First-principles data

1. the reaction CHCHCHC* → CHCHC* + CH* on Ir(111): r²SCAN+rVV10//rev-vdW-DF2 (remark: not checked against measurements) ΔE_rxn (species adsorbed separately) -0.30 eV
2. clean ruthenium (0001) surface, reaction RuO4 → RuO3* + O* (dissociative adsorption), A = 1.01 nm² per surface cell: r²SCAN+rVV10 (remark: not checked against measurements; a further reaction gives a lower product) reaction energy relative to the separated reactants -5.53 eV